Calculated properties

When an O vacancy with added H and F near the interface of amorphous HfO2 on amorphous SiO2 (1.2 Å into the amorphous HfO2 from interface 1) is calculated with DFT-HSE06 (remark: one site in one model), the total spin magnetisation in charge state +2 is 0.00 μ_B.

When a near-interface V_Si at SiO$_2$/4H-SiC(1-100) (in 4H-SiC, 5.6 Å from interface 2, site coordinated by 4 C) is calculated with DFT-HSE06 (remark: one site in one model), the total spin magnetisation in charge state -2 is 2 μ_B, the closest C–C distance across the vacancy at charge -2 is 3.29 Å and the largest atomic Hirshfeld spin population, on C, charge state -2 is 0.55 μ_B.